Simulation summary

DFT (r2SCAN) gives a defect pair of a N monovacancy and Si at the Al position in wurtzite aluminum nitride (space group P6$_{3}$mc) (net magnetization 1 μB (q = +1), 0 μB (q = 0)) a mass-weighted displacement ΔQ between the charge states (+1/0) of 1.62 amu^½ Å and a largest displacement of an atom between the charge states (+1/0) of 0.15 Å. hybrid DFT (HSE06) predicts that a defect pair of Nb at the Zr position and Hf at the Zr position in monoclinic zirconia (space group P2$_{1}$/c) (charge -1, spin 1, about C1 symmetry, nucleus: O with 3 Zr at 2.15 to 2.23 Å and 1 Nb at 2.28 Å, 2.28 Å from the atom with the most spin) has a principal ¹⁷O hyperfine value (smallest in size) of 0.24 MHz, a principal ¹⁷O hyperfine value (middle in size) of -1.82 MHz, a principal ¹⁷O hyperfine value (largest in size) of 3.62 MHz and a core-polarization part of the isotropic ¹⁷O hyperfine coupling of 0.80 MHz. r2SCAN on HSE06 geometries gives a defect pair of an interstitial O atom and Ti at the Si position in 4H-silicon carbide (4H polytype, charge -1, spin 1/2, on the quasi-cubic site of Si, about Cs symmetry, nucleus: Ti with 1 O at 1.95 Å and 4 C at 2.03 to 2.08 Å, part of the defect and with the most spin) (remark: this charge is never the stable one; sensitive to the k-mesh) a net spin on the atom (in its Voronoi cell) of 0.405 electrons. G0W0@ωB97X-D3(BJ)//ωB97X-D3(BJ) predicts that gaseous SiBr2I2 (name: dibromodiiodosilane) has a binding energy of occupied level 1 (counted from the highest, with levels of like energy grouped) of 10.0 eV, a binding energy of occupied level 2 (counted from the highest, with levels of like energy grouped) of 10.3 eV, a binding energy of occupied level 3 (counted from the highest, with levels of like energy grouped) of 10.7 eV, a binding energy of occupied level 4 (counted from the highest, with levels of like energy grouped) of 11.1 eV, a binding energy of occupied level 5 (counted from the highest, with levels of like energy grouped) of 11.6 eV and a binding energy of occupied level 6 (counted from the highest, with levels of like energy grouped) of 13.2 eV. PBEsol on r2SCAN geometries predicts that an extra Ca atom in phosphosilicate glass with one P to eight Si (mean over cells' lowest sites) (remark: not checked against measurements; the glass is a bond-switching model) has a transition level above valence band (+2/0) of 2.39 eV. a mean-field microkinetic model on r2SCAN+rVV10//rev-vdW-DF2 (worse than guessing on published processes) predicts that thermal atomic layer deposition of Mo on Mo(111) from MoO$_{2}$I$_{2}$ and HCOOH, with MoO$_{2}$I$_{2}$ dosed first (doses: 10 Pa for 2 s then 100 Pa for 10 s, with 5 s purges) (remark: this model missed its lab check; a real surface may go on oxidising; no growth of Mo, with solid MoO2 favoured; that may be false, as this functional puts deposition too far uphill) has a net Mo growth per cycle (100 °C) of 0.00 atoms/nm² and a net Mo growth per cycle (200 °C) of 0.00 atoms/nm². DFT (r2SCAN) predicts that a Ga atom (bonded to 4 O; 2.55 Å from the defect) at interstitial H (charge -1; as a hydroxyl; nearest metals Ga at 2.3 Å, Ga at 2.6 Å, In at 2.6 Å, In at 2.9 Å and Ga at 3.1 Å) in In-Ga-O in the amorphous phase (In:Ga at. ratio 1:1) (remark: not checked against measurements; a learned potential made the glass; metals trap two of the electrons, and in HSE06 such forms are almost never as stable as charge +1; includes a lasting rearrangement of the glass; without the cell's charged background, about 0.2 eV higher per unit of positive charge; with the core hole its sign may differ) has an initial-state Ga 1s binding-energy shift (relative to its element's mean in the defect-free film) of 0.49 eV and an initial-state Ga 1s binding-energy shift (relative to the same atom without the defect) of -0.11 eV. B3LYP-D4/C-PCM predicts that TS-2 of aqueous HF$_{2}$⁻ attack cleaving the Ge–Ge bond in GeH$_{2}$(GeH$_{3}$)-GeH$_{3}$, a germanium cluster model (no further explicit waters, etchant at 1 mol/L, direct path with no adduct; at this point: H transfer) has a Ge-Ge distance (bond to the leaving group) of 3.845 Å and a magnitude of the imaginary frequency of 1077 cm-1.